DFT results

Formula  Symmetry  Method  Peak thermoelectric power factor for electron doping [μW/(cm K²)]
monoclinic BaMg$_2$BiSb  P2/m, #10  a model fitted to full electron-phonon transport (PBEsol, on bands fitted to HSE06's, with spin-orbit coupling)  13